{"formula": "N at the bcc Mo Σ19(116)[1-10] STGB", "case": "interstitial solute, 3.27×10¹⁴ atoms/cm²", "xc": "PBEsol + Landauer transport", "remark": "the same calculation in r2SCAN missed its lab check on pure metals' clean boundaries; may not be converged; the boundary changed form in its last relaxation", "added area-specific resistance vs. the undoped boundary [fΩ m²]": 0.125, "ASR (area-specific resistance) [fΩ m²]": 0.945, "mean electron reflectance [%]": 54.6, "Landauer conductance per unit area [×10¹⁵ S/m²]": 0.5780}
{"formula": "gas-phase reaction e + AsO2H → AsO2 + H⁺ + 2e", "xc": "CCSD(T)//ωB97X-D3(BJ)", "remark": "not checked against measurements", "0 K thermochemical threshold energy [eV]": 16.14}
{"formula": "polar orthorhombic (Pca21) HfO2 with Y on 12.5% of the cation sites, Si on 6.25% of the cation sites and compensating vacancies on 3.12% of the O sites", "case": "stress-free, one quasi-random Hf26Y4Si2O62 cell, single domain, axis 1 the long one and 3 along the polarization as counted from fluorite", "xc": "LDA", "remark": "not checked against measurements", "piezoelectric strain coefficient d31 [pm/V]": -3.7, "piezoelectric strain coefficient d32 [pm/V]": -2.2, "piezoelectric strain coefficient d15 [pm/V]": 0.2, "piezoelectric strain coefficient d24 [pm/V]": 11.1}
{"formula": "a single Mn adatom on graphene", "xc": "rev-vdW-DF2", "remark": "the same calculation in r2SCAN+rVV10 missed its lab check on metal adatoms", "adsorption energy relative to the free atom (negative = bound) [eV]": -0.196}
{"formula": "MgO", "case": "phosphorus diffusing interstitially, path: the lowest for long-range travel, charge -1", "xc": "PBEsol", "remark": "not checked against measurements", "E_mig [eV]": 1.13, "ΔVm (> 0 if the migration barrier rises under compression) [Å^3]": 2.8, "lowest slope of migration energy vs. tensile biaxial strain in the (001) plane among hop orientations [meV/%]": -149, "highest slope of migration energy vs. tensile biaxial strain in the (001) plane among hop orientations [meV/%]": 18, "(∂Em/∂ε)_min over orientations, uniaxial stress along [110], tension positive [meV/%]": -167, "(∂Em/∂ε)_max over orientations, uniaxial stress along [110], tension positive [meV/%]": 27}
{"formula": "OH/H-terminated Si(100)-(2×1) (one of each per dimer, all OH on the same side of the row) after replacement of 3.4 OH per nm² by Cl", "case": "recoil ejection of Cl from the surface, topmost Cl, bonded to 1 surface Si atom, initial velocity along the outward normal, 1.18 nm² supercell, T = 0 K", "xc": "r2SCAN", "Cl–Si distance (bond to the surface, before recoil) [Å]": 2.07, "Bader charge on the kicked Cl atom before the kick [e]": -0.75}
{"formula": "polar orthorhombic (Pca21) Hf0.5Zr0.5O2 with Te on 12.5% of the cation sites", "case": "stress-free, one quasi-random Hf14Zr14Te4O64 cell, uniform polarization reversal with the polar and spacer layers swapping roles", "xc": "r2SCAN", "remark": "not checked against measurements", "energy of the switched state referenced to the as-built state, dopants staying on the same sites [meV per formula unit]": 5.9, "½ΔP on switching, c-axis component [μC/cm2]": 42.3}
{"formula": "m-phase Hf0.5Zr0.5O2 (P21/c) with a carbon content of 12.5% of all cations", "case": "stress-free, Hf14Zr14C4O64 SQS supercell, one configuration", "xc": "PBEsol", "tr(ε^S)/3 (static, relative)": 16.5, "smallest principal static relative permittivity, strain-clamped": 15.4, "intermediate principal value of the clamped static dielectric tensor": 16.4, "highest principal static relative permittivity at constant strain": 17.8}
{"formula": "bilayer van der Waals heterostructure of SnS2 on H-MoTe2 in the antiparallel AbA AcB configuration", "case": "anion positions in capital letters, lowest plane first, strained to remove the lattice mismatch", "xc": "HSE06-D3(BJ) on r2SCAN+rVV10 geometries", "remark": "not checked against measurements", "electrostatic potential jump from the vacuum below to the vacuum above [mV]": 21.8}
{"formula": "third intermediate in the aqueous cleavage of the Si-N bond of SiF3-NHSiH3 (a cluster model of silicon nitride) by water", "case": "3 further explicit waters, in pure water, associative path; at this point: adduct", "xc": "ωB97M-V/SMD//B3LYP-D4", "Si–N(leaving group) Wiberg bond index": 0.43, "IAO charge on the central Si atom [e]": 2.01, "charge of the departing N atom in the intrinsic atomic orbital basis [e]": -0.94, "Si-O WBO (newly formed bond)": 0.75}
{"formula": "the product complex of the gas-phase silylation MoO2I2 + Si2H6 → MoO2(SiH3)I + SiH3I", "case": "singlet", "xc": "ωB97M-V//ωB97X-D3(BJ)", "remark": "not checked against measurements", "298 K enthalpy referenced to the isolated reactants [kJ/mol]": 21.8}
{"formula": "unmodified copper (111)", "case": "ordered monolayer of the phosphonic acid C4H11O3P (R-PO(OH)2 → RPO3H* + ½ H2, R = butyl)", "xc": "r2SCAN+rVV10 on rev-vdW-DF2 geometries", "remark": "this kind of calculation missed its lab check", "grafting density σ with minimum energy per molecule (σ = 3.64, 4.55 or 5.21) [molecules/nm²]": 4.55}
{"formula": "a-HfO2 with OH coverage of 6.7 nm⁻²", "case": "F atom (bonded to 2 Hf of the surface) of reacted ClF3 (split into ClF (with no bond to the surface) and 2 × F (on Hf)), coverage 0.84 × 10¹⁴ cm⁻²", "xc": "r2SCAN ΔSCF on r2SCAN+rVV10 geometries", "remark": "not checked against measurements; one small patch, and a learned potential made the glass; other products may be lower", "F 1s core-level shift vs. the mean of the non-equivalent Cl-bonded F sites in gaseous ClF3 [eV]": -4.25, "initial-state part of the F 1s shift (relative to F bonded to Cl in gaseous ClF3, the mean over its unlike such atoms) [eV]": -2.92, "final-state (screening) part of the F 1s shift (relative to F bonded to Cl in gaseous ClF3, the mean over its unlike such atoms) [eV]": -1.33}
{"formula": "gaseous LiCl", "case": "name: lithium chloride", "xc": "PBE0-D3(BJ)//ωB97X-D3(BJ)", "remark": "not checked against measurements", "vertical IE [eV]": 9.94, "adiabatic ionization energy (AIE) [eV]": 9.65, "EA_vert [eV]": 0.64, "E(neutral) − E(anion) at the anion's equilibrium geometry [eV]": 0.72}
{"formula": "ZrO2 with the monoclinic P21/c structure, Ba acceptors on 3.12% of the cation sublattice, O-site vacancies (1.56%) providing charge compensation", "case": "polar-phase (001) in-plane lattice, ε∥ = -3%, this phase in its lowest-energy epitaxial orientation, single quasirandom Zr31BaO63 supercell", "xc": "r2SCAN", "remark": "not checked against measurements", "short lattice constant of the pseudocubic cell [Å]": 4.922, "pseudocubic lattice parameter bpc, with apc ≤ bpc ≤ cpc [Å]": 5.149, "longest pseudocubic lattice parameter [Å]": 5.446}
{"formula": "a-InGaZnO (In:Ga:Zn = 2:3:1)", "case": "36 Ga atoms, defect-free quenched configuration #1", "xc": "HSE06 on r2SCAN geometries", "remark": "such values missed their lab check; a learned potential made the glass", "overall mean magnitude of the ⁷¹Ga NMR quadrupolar coupling C_Q [MHz]": 16.7, "⟨abs(C_Q)⟩ of ⁷¹Ga over the 27 sites with 4 Ga–O bonds each [MHz]": 17.0, "⟨abs(C_Q)⟩ of ⁷¹Ga over the 9 sites with 5 Ga–O bonds each [MHz]": 15.9}